{"formula": "the aqueous cleavage of the Ti-O bond of Ti(OH)3-OTi(OH)3 (a cluster model of TiO2) by H3PO4", "case": "no further explicit waters, etchant at 1 mol/L, a path on which the metal first binds the new group", "xc": "PBE0-D3(BJ)/SMD//B3LYP-D4", "remark": "this method missed its lab check; the metal has fewer neighbors than in many solids, so may react far more easily than its film; the metal may hold too few waters; ωB97M-V's barriers on metals are below measured ones; forms with a further bridge, which can be much lower, were left out", "Gibbs free energy of activation ΔG‡ at 25 °C for the greatest climb from the reactants or any previously reached minimum [kJ/mol]": 60.8, "base-10 logarithm of the per-bond Eyring rate in s⁻¹ at 25 °C and an etchant concentration of 1 mol L⁻¹": 2.1}
{"formula": "aqueous cleavage of the Si-N bond of Si(OSi(OH)3)(OH)2-NHSiH3 (a cluster model of nitride with silica on it) by HF2⁻ with NH4⁺", "case": "3 further explicit waters, etchant at 1 mol/L, its parts already together, associative path", "xc": "LC-ωPBE-D3(BJ)/SMD//B3LYP-D4", "remark": "this method missed its lab check; ωB97M-V's Si-N barriers are far below those from measured etch rates", "Gibbs free energy of activation ΔG‡ at 25 °C for the greatest climb from the reactants or any previously reached minimum [kJ/mol]": 44.1, "log10(k_Eyring/s⁻¹) per bond at 25 °C with 1 mol/L pre-associated etchant": 5.1}
{"formula": "the aqueous cleavage of the Si-N bond of Si(NHSiH3)(NH2)2-NH2 (a cluster model of silicon nitride) by HF with H3PO4", "case": "3 further explicit waters, etchant at 1 mol/L, its parts already together, associative path", "xc": "ωB97M-V/C-PCM//B3LYP-D4", "remark": "this method missed its lab check; ωB97M-V's Si-N barriers are far below those from measured etch rates", "Gibbs free energy of activation ΔG‡ at 25 °C for the greatest climb from the reactants or any previously reached minimum [kJ/mol]": 82.4, "log10(k_Eyring/s⁻¹) per bond at 25 °C with 1 mol/L pre-associated etchant": -1.6}
{"formula": "breaking of the Ga-As bond in a cluster model of GaAs, Ga(OH)₂(H₂O)-AsH₂, on reaction with HF in the aqueous phase", "case": "1 further explicit water, etchant at 1 mol/L, a path on which the metal first binds the new group", "xc": "DLPNO-CCSD(T)/CBS//B3LYP-D4 plus ωB97M-V/SMD solvation", "remark": "this method missed its lab check; the metal has fewer neighbors than in many solids, so may react far more easily than its film; the metal may hold too few waters; ωB97M-V's barriers on metals are below measured ones", "Gibbs free energy of activation ΔG‡ at 25 °C for the greatest climb from the reactants or any previously reached minimum [kJ/mol]": 82.2, "base-10 logarithm of the per-bond Eyring rate in s⁻¹ at 25 °C and an etchant concentration of 1 mol L⁻¹": -1.6}
{"formula": "cleavage of the Si–O bond in Si(OH)₃-OH by OH⁻ in aqueous solution", "case": "2 further explicit waters, etchant at 1 mol/L, associative path", "xc": "ωB97M-V/SMD//B3LYP-D4", "remark": "this method missed its lab check", "Gibbs free energy of activation ΔG‡ at 25 °C for the greatest climb from the reactants or any previously reached minimum [kJ/mol]": 45.8, "base-10 logarithm of the per-bond Eyring rate in s⁻¹ at 25 °C and an etchant concentration of 1 mol L⁻¹": 4.8, "log10 of the bimolecular Eyring rate constant per bond (L mol⁻¹ s⁻¹, 25 °C, dilute limit)": 7.9}
{"formula": "breaking of the In-O bond in a cluster model of In₂O₃, InCl₂(H₂O)-OIn(OH)₂(H₂O), on reaction with HF in the aqueous phase", "case": "3 further explicit waters, etchant at 1 mol/L, a path on which the metal first binds the new group", "xc": "r2SCAN-D4/SMD//B3LYP-D4", "remark": "this method missed its lab check; the metal has fewer neighbors than in many solids, so may react far more easily than its film; the metal may hold too few waters; ωB97M-V's barriers on metals are below measured ones; forms with a further bridge, which can be much lower, were left out", "Gibbs free energy of activation ΔG‡ at 25 °C for the greatest climb from the reactants or any previously reached minimum [kJ/mol]": 31.8, "base-10 logarithm of the per-bond Eyring rate in s⁻¹ at 25 °C and an etchant concentration of 1 mol L⁻¹": 7.2}
{"formula": "breaking of the Cd-S bond in a cluster model of CdS, Cd(OH)(H₂O)₂-SH, on reaction with HF in the aqueous phase", "case": "3 further explicit waters, etchant at 1 mol/L, a path on which the metal first binds the new group", "xc": "LC-ωPBE-D3(BJ)/SMD//B3LYP-D4", "remark": "this method missed its lab check; the metal has fewer neighbors than in many solids, so may react far more easily than its film; the metal may hold too few waters; ωB97M-V's barriers on metals are below measured ones", "Gibbs free energy of activation ΔG‡ at 25 °C for the greatest climb from the reactants or any previously reached minimum [kJ/mol]": 63.8, "base-10 logarithm of the per-bond Eyring rate in s⁻¹ at 25 °C and an etchant concentration of 1 mol L⁻¹": 1.6}
{"formula": "aqueous-phase, H₂PO₄⁻-mediated Si–N hydrolysis of the SiN_x cluster model Si(NHSiH₃)₃-NH₂", "case": "3 further explicit waters, etchant at 1 mol/L, associative path", "xc": "LC-ωPBE-D3(BJ)/SMD//B3LYP-D4", "remark": "this method missed its lab check; another of the molecules may react from a side branch more easily; ωB97M-V's Si-N barriers are far below those from measured etch rates", "Gibbs free energy of activation ΔG‡ at 25 °C for the greatest climb from the reactants or any previously reached minimum [kJ/mol]": 39.5, "base-10 logarithm of the per-bond Eyring rate in s⁻¹ at 25 °C and an etchant concentration of 1 mol L⁻¹": 5.9}
{"formula": "breaking of the Ge-Si bond in a cluster model of SiGe, Ge(SiH₃)(OH)₂-SiH₃, on reaction with HF in the aqueous phase", "case": "6 further explicit waters, etchant at 1 mol/L, associative path", "xc": "LC-ωPBE-D3(BJ)/SMD//B3LYP-D4", "remark": "this method missed its lab check; ωB97M-V's barriers for Ge and SiGe are far above those from measured etch rates", "Gibbs free energy of activation ΔG‡ at 25 °C for the greatest climb from the reactants or any previously reached minimum [kJ/mol]": 160.4, "base-10 logarithm of the per-bond Eyring rate in s⁻¹ at 25 °C and an etchant concentration of 1 mol L⁻¹": -15.3}
{"formula": "aqueous cleavage of the Si-Si bond of Si(OH)-Si at a corner of a ten-atom cage cut from silicon and capped with H, as on a (111) face (a cluster model of silicon) by HF with H3O⁺", "case": "3 further explicit waters, etchant at 1 mol/L, its parts already together, an alternative to the lowest path found, associative path", "xc": "LC-ωPBE-D3(BJ)/SMD//B3LYP-D4", "remark": "this method missed its lab check", "Gibbs free energy of activation ΔG‡ at 25 °C for the greatest climb from the reactants or any previously reached minimum [kJ/mol]": 133.1}
{"formula": "the aqueous cleavage of the Mo-O bond of MoO2(OH)-OMoO2OH (a cluster model of MoO3) by acetic acid", "case": "3 further explicit waters, etchant at 1 mol/L, an alternative to the lowest path found, a path on which the metal first binds the new group", "xc": "ωB97M-V/SMD//B3LYP-D4", "remark": "this method missed its lab check; the metal has fewer neighbors than in many solids, so may react far more easily than its film; the metal may hold too few waters; ωB97M-V's barriers on metals are below measured ones; forms with a further bridge, which can be much lower, were left out", "Gibbs free energy of activation ΔG‡ at 25 °C for the greatest climb from the reactants or any previously reached minimum [kJ/mol]": 53.3}
{"formula": "W–N hydrolysis step in wet etching of surface-oxidized tungsten nitride by pure water (WO₂(OH)-NHWO₂OH cluster)", "case": "3 further explicit waters, in pure water, hydrolysis", "xc": "r2SCAN-D4/SMD//B3LYP-D4", "remark": "this method missed its lab check; the metal has fewer neighbors than in many solids, so may react far more easily than its film; the metal may hold too few waters; ωB97M-V's barriers on metals are below measured ones; forms with a further bridge, which can be much lower, were left out", "Gibbs free energy of activation ΔG‡ at 25 °C for the greatest climb from the reactants or any previously reached minimum [kJ/mol]": 23.2, "per-bond log10 TST rate (rate in s⁻¹) in water alone at T = 25 °C": 8.7}
{"formula": "the aqueous oxidation of the Si-Ge bond of SiH(GeH3)2-GeH3 (a cluster model of SiGe) by H2O2 with HCl", "case": "3 further explicit waters, etchant at 1 mol/L, its parts already together, one-step oxidation", "xc": "ωB97M-V/SMD//B3LYP-D4", "remark": "this method missed its lab check; ωB97M-V's barriers for Ge and SiGe are far above those from measured etch rates", "Gibbs free energy of activation ΔG‡ at 25 °C for the greatest climb from the reactants or any previously reached minimum [kJ/mol]": 141.2, "log10(k_Eyring/s⁻¹) per bond at 25 °C with 1 mol/L pre-associated etchant": -11.9}
{"formula": "Si–N bond cleavage in the silicon nitride cluster model Si(NH₂)(OH)₂-NHSiH₃ by F⁻ with NH₄⁺ in aqueous solution", "case": "3 further explicit waters, etchant at 1 mol/L, its parts already together, associative path", "xc": "ωB97M-V/C-PCM//B3LYP-D4", "remark": "this method missed its lab check; probably overstates the barrier, as another protonated group would leave first; ωB97M-V's Si-N barriers are far below those from measured etch rates", "ΔG‡ at 25 °C (maximum rise in G from the reactants or any prior on- or off-path minimum) [kJ/mol]": 66.3, "log10(k_Eyring/s⁻¹) per bond at 25 °C with 1 mol/L pre-associated etchant": 1.2}